Simulation summary

When HfSSe (Pm) (under biaxial strain of -1% in the (001) plane) is calculated with PBE+D3(BJ), the strain energy per atom is 2.371 meV per atom and the average in-plane stress (tensile positive) is -1.604 GPa.